DFT (PBEsol) run on α-cristobalite SiO2(101) with 4.9 single silanols per nm², band of the Si-O stretch of OH bonded to Si (mixed with the bend of OH bonded to Si; motion of the slab's own bonds; the lower in wavenumber of 2 such; one mode per cell) at the reacting site after the step O-SiMe3* + BCl3 → O-BCl2* + SiMe3Cl (earlier: SiMe3(NMe2) binds at O-H and loses NMe2 as HNMe2), 1.6 nm² cell (remark: not checked against measurements; the product may have lower forms) finished: out-of-plane IR intensity per cell = 0.1 km/mol